crystal  space group  case  theory  N–Si separation averaged over 3 neighbours of the defect's nitrogen atom (64-site supercell, single-k-point sampling) [Å]
diamond cubic Si  Fd-3m, #227  N-Sb pair (N<sub>Si</sub>–Sb<sub>Si</sub>), 0 charge state, C_3v configuration  HSE06 at r2SCAN's lattice  1.835